Si–O bond cleavage in Si(OH)F2-OH by F⁻ in aqueous solution (associative pathway, 3 additional explicit waters, etchant concentration 1 mol/L) was studied in ωB97M-V/C-PCM//B3LYP-D4 (remark: this method missed its lab check), where its Gibbs energy of the third reaction intermediate (adduct) minus the summed Gibbs energies of the individual reactants at 25 °C equals 14.4 kJ/mol and its G(TS4) − G(separated reactants) for Si-O cleavage at 25 °C equals 16.7 kJ/mol.

Within HSE06 hybrid DFT, Mn incorporated on the Hf sublattice in baddeleyite-type HfO2 (charge -2, spin 5/2, about C1 symmetry, nucleus: O with 3 Hf at 2.09 to 2.15 Å and 1 Mn at 2.44 Å, 2.44 Å from the atom with the most spin) is found to have a smallest-magnitude principal value of the ¹⁷O hyperfine tensor of -3.61 MHz, an intermediate-magnitude principal value of the ¹⁷O hyperfine tensor of -3.78 MHz, a principal component of A(¹⁷O) with the largest absolute value of -6.98 MHz and a core-polarization contribution to the ¹⁷O isotropic hyperfine coupling constant of 0.49 MHz.

the gas-phase reaction Rh(acac)(C2H4)2 → Rh(acac)(C2H4) + C2H4 (acac: acetylacetonato) was studied in CCSD(T)//PBE0-D3(BJ) (remark: not checked against measurements), where its bond dissociation enthalpy (BDE) at 298 K equals 184.6 kJ/mol.

Within DD-r2SCAN, Au on Ga's site in zinc-blende GaP (F-43m) (net spin 3 μB at charge +1 and 2 μB at charge 0) (remark: the spin is unsure) is found to have a (+1/0) thermodynamic transition level above the valence band edge of 0.13 eV and a (+1/0) thermodynamic transition level below the conduction band edge of 2.23 eV.

A vacancy on the In sublattice in InGaZnO4 (P2/m) (Ga and Zn ordered in rows, charge 0, spin 1/2, on the In site with 6 O at a mean 2.19 Å, about C1 symmetry, nucleus: Ga with 4 O at 1.80 to 1.97 Å, 2.31 Å from the atom with the most spin) was studied in r2SCAN on HSE06 geometries (remark: the state is in doubt), where its ⁶⁹Ga nuclear quadrupole coupling eQV_zz/h equals 32.5 MHz and its net spin within the atom's Voronoi cell equals -0.002 electrons.

Within r2SCAN meta-GGA, the coherent twin boundary on (111) in ZnSe (F-43m) (a rotation twin, under 2% compressive biaxial strain in the plane) (remark: not checked against measurements) is found to have a fault energy per unit area of 6.3 mJ/m².

Within r2SCAN+rVV10, a ferroelectric Pca2_1 ZrO2(111) film sandwiched between W-terminated WN(0001) electrodes under short-circuit conditions (film: 6 cation layers, single domain, electrodes: NiAs-type WN strained to film, interfaces: abrupt, polarization reference: cubic fluorite) (remark: not checked against measurements) is found to have an out-of-plane electric field in the film (negative when opposite to the polarization) of 4.1 MV/cm.

Within r2SCAN meta-GGA, the jump of one matrix zirconium atom into an adjacent vacant zirconium site in ZrAl (Cmcm) (d = 4.27 Å, Δ(x, y, z) = (0, 0, 1) in fractional coordinates) (remark: not checked against measurements; may depend on the cell's size) is found to have a migration energy E_m of 4.27 eV.

Si-O bond breaking by acid hydrolysis (H3O⁺, aqueous) in the SiF3-OSi(OH)3 cluster model of SiO2 (associative pathway, 3 additional explicit waters, etchant concentration 1 mol/L) was studied in LC-ωPBE-D3(BJ)/SMD//B3LYP-D4 (remark: this method missed its lab check; probably too high, as the hydronium must stay beside the bond), where its Gibbs energy of the third reaction intermediate (adduct) minus the summed Gibbs energies of the individual reactants at 25 °C equals 61.0 kJ/mol, its G(TS4) − G(separated reactants) for Si-O cleavage at 25 °C equals 72.7 kJ/mol and its product-complex free energy at 25 °C, referenced to the free reactants equals 52.6 kJ/mol.

Within optB88-vdW//r2SCAN+rVV10, the reaction Si-H* + aniline → Si-NHPh* + H2 on dimerized (100) face of Si0.5Ge0.5 (2×1 reconstruction, every dimer atom singly H-terminated) (in-plane cell area 1.22 nm²) (remark: r2SCAN+rVV10 missed its lab check on barriers; one random arrangement of the alloy) is found to have an activation energy from the adsorbed state of 1.64 eV and a transition-state energy relative to the separated reactants of 1.13 eV.

Within r2SCAN meta-GGA, a Zn atom (neighbours O at 1.87, 1.90, 2.11 and 2.37 Å; nearest metal In at 3.15 Å; 1.92 Å from the defect) at an O vacancy (charge +1; the missing O was bonded to 1 In and 3 Zn; nearest metals In at 1.8 Å, Zn at 1.9 Å, Zn at 2.2 Å, Zn at 2.6 Å and Zn at 3.3 Å) in a-In-Zn-O (cation ratio In:Zn = 1:1) (remark: not checked against measurements; a learned potential made the glass; it may ionize in a larger cell; the isotropic part lacks core polarization; this form is never the stable one in HSE06) is found to have a ⁶⁷Zn isotropic hyperfine parameter A_iso of 13.0 MHz, a ⁶⁷Zn hyperfine principal value (smallest in magnitude) of 8.4 MHz, an intermediate-magnitude ⁶⁷Zn A-tensor principal component of 11.1 MHz and a zinc-67 principal hyperfine parameter A of largest magnitude of 19.6 MHz.

Within rev-vdW-DF2, atomic Si adsorbed on Si-terminated Mo5Si3(110) (slab cell with a surface area of 1.01 nm²) is found to have an eΦ at an adsorbate coverage of 1.0 per nm² of 4.89 eV, a Bader net charge per adsorbed species (mean) at 1.0/nm² of 0.04 e, an eΦ at an adsorbate coverage of 4.0 per nm² of 4.95 eV, a Bader net charge per adsorbed species (mean) at 4.0/nm² of 0.01 e, an eΦ at an adsorbate coverage of 6.0 per nm² of 5.00 eV and a Bader net charge per adsorbed species (mean) at 6.0/nm² of 0.02 e.

the aqueous reaction HF + Si(GeH3)2(OSiH3)2 → SiF(GeH3)(OSiH3)2 + GeH4 (undissociated molecules at 1 mol/L in pure water, no explicit solvent) was studied in r2SCAN-D4/SMD//B3LYP-D4 (remark: checked against only a few measurements; the continuum hydrates HF too weakly), where its ΔG of reaction (25 °C) equals -143.9 kJ/mol.

the aqueous conversion of [MoOF(OH)3]⁻ (distorted square pyramidal, doublet) to [MoOF(OH)3(H2O)]⁻ (octahedral, doublet) (water gained or lost referenced to the liquid) was studied in r2SCAN-D4/SMD//B3LYP-D4 with no outer waters (remark: not checked against measurements), where its standard Gibbs energy difference (products − reactants) at 25 °C equals 15.8 kJ/mol.

Within ωB97X-D3(BJ), the reactant complex of the gas-phase abstraction Ta((CH3)3CN)(N(CH3)2)3 + H → Ta((CH3)3CN)(CH3NCH2)(N(CH3)2)2 + H2 (multiplicity = 2) is found to have a scissile C–H bond distance of 1.10 Å, a C–H Mayer BO (bond cleaved in the reaction) of 0.94, a H–H distance (bond formed in the reaction) of 2.83 Å and a Mayer bond index for the H-H bond formed by the reaction of 0.00.

Within r2SCAN+rVV10, a surface O atom (bonded to H and Si, and to Ti of the adsorbate; 0.1 Å above the adsorbate-free surface's top heavy atom) beside intact adsorbed Ti(OEt)4 on α-cristobalite SiO2(101) with 4.9 Q³ silanols/nm² (adsorbed at an areal density of 0.61/nm²) is found to have an O-H bond distance of 0.97 Å, an O-Si bond distance of 1.64 Å and a length of the O-Ti bond to the adsorbed species of 2.43 Å.

N on O's site in α-Al2O3 (R-3c) (charge +2, spin 1/2, about C1 symmetry, nucleus: Al with 5 O at 1.83 to 1.96 Å and 1 N at 2.11 Å, 2.11 Å from the atom with the most spin) was studied in HSE06 hybrid DFT (remark: the isotropic part lacks core polarization), where its isotropic hyperfine parameter a for ²⁷Al equals -15.8 MHz and its ²⁷Al anisotropic hyperfine constant b (A∥ = a + 2b) equals 2.42 MHz.

Within r2SCAN meta-GGA, interstitial Na in a-SiCN:H with 39 at.% H (for q = +1, averaged over cells with only the lowest-energy site of each counted) (remark: this method missed its lab check; the glass is a bond-switching model) is found to have a shortest interatomic distance from Na of 2.37 Å.

A pair made of F incorporated on the C sublattice and B incorporated on the Si sublattice in 4H-SiC (charge-state-specific ground-state geometry) was studied in HSE06 hybrid DFT (remark: not checked against measurements), where its ΔE_f (q = 0) at a hydrostatic volume change ΔV/V_0 = -1.5% equals -35 meV, its ΔE_f (q = 0) at a hydrostatic volume change ΔV/V_0 = +1.5% equals 26 meV, its ΔE_form (-2% biaxial strain, (001) plane, q = 0) equals -345 meV, its ΔE_form (+2% biaxial strain, (001) plane, q = 0) equals 176 meV, its formation enthalpy change of the defect in charge state 0 with uniaxial loading along [100] to -1% strain, preferred orientation equals -221 meV and its formation enthalpy change of the defect in charge state 0 with uniaxial loading along [100] to +1% strain, preferred orientation equals -37 meV.

gaseous ZrCl(OEt) (name: chloro(ethoxo)zirconium) was studied in binary-encounter-Bethe (BEB) theory on Hartree-Fock orbitals with an ωB97M-V threshold (remark: not checked against measurements; its ionization threshold is unsure; Hartree-Fock's electronic state may differ from DFT's; a ground state's spin is unsure), where its maximum total ionisation cross section by electron impact equals 14.8 Å² and its E(σ_max) for electron-impact ionization equals 72 eV.

Within ωB97X-D3(BJ), the gas-phase oxidative addition Ru(PhEt) + SiH2Cl2 → RuH(SiHCl2)(PhEt) (PhEt: ethylbenzene) is found to have a Hirshfeld charge on Ru in the product of 0.16 e.

Within r2SCAN ΔSCF, Si on Ge's site next to a vacancy of O in rutile GeO2 (P42/mnm) (charge +2, atom: Ge with 5 O at 1.77 to 1.87 Å, 2.1 Å from the defect) (remark: such values missed their lab check) is found to have a Ge 2p core-level shift relative to the perfect crystal of 1.00 eV, a Ge 2p initial-state CLS vs. defect-free bulk of 1.08 eV and a screening contribution to the Ge 2p binding-energy shift with respect to the pristine crystal of -0.08 eV.

Within optB88-vdW//rev-vdW-DF2, the reaction BOH* → OH* + B* on Mo(111) (remark: not checked against measurements) is found to have a reaction energy with each species adsorbed separately of -0.04 eV.

Within r2SCAN meta-GGA, an In atom (bonded to 5 O; to 6 O without the defect; 2.79 Å from the defect) at interstitial H (charge -1; as a hydroxyl; nearest metals Ga at 2.3 Å, In at 2.5 Å, Ga at 2.6 Å, In at 2.8 Å and Ga at 2.9 Å) in amorphous In-Ga-Zn-O (In:Ga:Zn = 1:2:1) (remark: not checked against measurements; a learned potential made the glass; it may ionize in a larger cell; metals trap two of the electrons, and in HSE06 such forms are almost never as stable as charge +1; includes a lasting rearrangement of the glass; without the cell's charged background, about 0.2 eV higher per unit of positive charge; with the core hole its sign may differ) is found to have an In 1s binding energy shift in the initial-state approximation, relative to the In mean in the pristine film of 0.30 eV and an In 1s binding energy shift in the initial-state approximation, relative to the same atom without the defect of 0.01 eV.

The etch step (*N)2SiF2 + FNO(g) → (*N)SiF3 + *N(NO) (FNO breaking the Si-N back bond; once the site has reacted with 1 HF) on amorphous Si3N4 with 4.3 F and 4.3 NH per nm² (at the Si that starts bonded to F at 1.58, F at 1.58, N at 1.72 and N at 1.74 Å, whose 1.72 Å bond breaks, 1.16 nm² cell) was studied in HSE06-D3(BJ)//r2SCAN+rVV10 (remark: one patch of a glass that a learned potential made; one site of one small amorphous model; the surface is metastable, as it has a lower form), where its computed HOMO–LUMO gap of the thin slab before the step, including surface states equals 5.04 eV, its E_HOMO (slab, before reaction, vs. vacuum) equals -6.97 eV and its energy of the lowest unoccupied state of the initial slab, referenced to vacuum equals -1.93 eV.

Within ωB97M-V//ωB97X-D3(BJ), the gas-phase dissociative ionization e⁻ + MoCpCl(CO) → MoCpCl⁺ + CO + 2 e⁻ (remark: not checked against measurements) is found to have a reaction threshold energy from thermochemistry at 0 K of 7.90 eV.

Within r2SCAN-D4/SMD//B3LYP-D4, the wet-etch step in which aqueous F⁻ breaks the Sn-O bond of the SnO2 cluster model Sn(OH)3-OSn(OH)3 (6 additional explicit water molecules, 1 M etchant, pathway in which the metal first binds the incoming group) (remark: this method missed its lab check; includes the metal's uptake of water; the metal may hold too few waters; forms with a further bridge, which can be much lower, were left out) is found to have a free energy of the pre-reaction complex with respect to the isolated reactants at 25 °C of -132.6 kJ/mol, a Gibbs free energy difference ΔG at 25 °C of transition state 1 (Sn-F formation accompanied by H transfer) with respect to the sum of the isolated reactants of -88.5 kJ/mol, a G_rel of the 1st intermediate (intact bond, new metal-bound group other than H2O, T = 25 °C, referenced to separated reactants) of -156.3 kJ/mol, a ΔG‡(TS2, H transfer) measured from the separated reactants at 25 °C of -90.3 kJ/mol, a Gibbs free energy of the second intermediate (bond intact, new non-water ligand on the metal) relative to the separated reactants at 25 °C of -90.1 kJ/mol and a product-complex free energy at 25 °C, referenced to the free reactants of -111.7 kJ/mol.

the intermediate in the aqueous oxidation of the Ge-Ge bond of Ge(GeH3)(OH)2-GeH3 (a cluster model of germanium) by peracetic acid with HF (3 further explicit waters, etchant at 1 mol/L, its parts already together, multistep oxidation; at this point: adduct) was studied in ωB97M-V/SMD//B3LYP-D4, where its Wiberg bond order between the central Ge and the leaving Ge equals 0.93, its central Ge atomic charge (IAO) equals 0.86 e and its IAO charge q(Ge) of the leaving atom equals 0.29 e.

gaseous RuF2 (name: ruthenium difluoride) was studied in PBE0-D3(BJ)//ωB97X-D3(BJ) (remark: not checked against measurements), where its IE_v equals 10.53 eV, its AIE equals 10.31 eV, its VEA equals 1.76 eV, its adiabatic electron affinity (AEA) equals 1.82 eV and its E(neutral) − E(anion) at the anion's equilibrium geometry equals 1.95 eV.

Within r2SCAN meta-GGA, a Zn atom (bonded to 4 O; 3.37 Å from the defect) at interstitial H (charge -1; as H on metal; nearest metals Zn at 1.6 Å, Zn at 2.0 Å, Zn at 2.5 Å, Zn at 2.7 Å and Zn at 3.1 Å) in amorphous In-Ga-Zn oxide (In:Ga:Zn = 1:1:4) (remark: such values missed their lab check; a learned potential made the glass; usually not the lowest form at this charge) is found to have a ⁶⁷Zn C_Q of 12.4 MHz and an electric-field-gradient (EFG) asymmetry η of 0.63.

The reaction P=O + H2O → P(OH)-OH of one molecule with one P=O bond in phosphosilicate glass with one P to eight Si (modelled as Si32P4O74) (at one 1.45 Å bond picked as typical, with the attacked P bonded to O at 1.45, O at 1.57, O at 1.57 and O at 1.58 Å, and the double bond's O to 1 P, before the molecule comes) was studied in r2SCAN+rVV10 (remark: the glass is a bond-switching model), where its Bader charge on the attacked P atom equals 3.76 e and its AIM charge on the O of the double bond equals -1.47 e.

Within RPBE, the Ti vacancy on Si-terminated C49 TiSi2(021) (ideal bulk-truncated surface) (remark: the same calculation in r2SCAN missed its lab check on pure metals' adatoms; its lowest form is Si vacancy plus Ti vacancy plus Si adatom; a lower path may exist; another, rearranged cut of this plane is lower; this ideal face wouldn't be stable in equilibrium) is found to have an E_m across [100] (from the lowest metastable state on the path) of 2.32 eV and a saddle-point energy for hopping across [100], referenced to the unreconstructed defect of 2.32 eV.